Compound  Symmetry  Method  Heat of formation [eV per atom]
Nb2Cr3Ir  P63/mmc  r²SCAN  -0.1